Calculated properties

cubic nickel in Fm-3m, #225, under [111] uniaxial tensile stress; RPBE (remark: past the first instability in PBEsol); true tensile stress (at 30% tensile strain): 30.0 GPa